Calculated properties

CaTeO4 in Pbcn
functional: r²SCAN+rVV10
rigidity modulus: 43 GPa
E: 114 GPa

RbPbBr3 in Cmcm
functional: r²SCAN+rVV10
rigidity modulus: 8 GPa
E: 22 GPa

magnesium tantalum nitride (MgTa2N3) in Immm, No. 71
functional: r2SCAN meta-GGA
rigidity modulus: 162 GPa
E: 411 GPa

titanium tin oxide (TiSnO4) in Cmmm, No. 65
functional: r2SCAN meta-GGA
rigidity modulus: 109 GPa
E: 280 GPa